crystal	symmetry	case	functional	remark	result
Pb₈STe₇	P1̄	-	r2SCAN+rVV10	-	calculated maximum gap around the Fermi energy 0.863 eV; calculated HOMO-LUMO energy gap ΔE_HL 0.863 eV
B2 VRu	-	(110) surface plane, 12.6 Å film	r2SCAN+SOC	-	density of states N(E) averaged over approximately E_F ± 0.2 eV 1.273 states/eV per atom
IrPt₇Ni₂ intermetallic	Cm	-	DFT-PBEsol	-	total magnetic moment per atom 0.22 Bohr magnetons per atom
HfPTe	C2/m	neutral P interstitial (Pᵢ), 30-atom cell, from the pure elements	GAM	doubtful: it includes the strain energy of another functional's geometry	ΔE_f 3.59 eV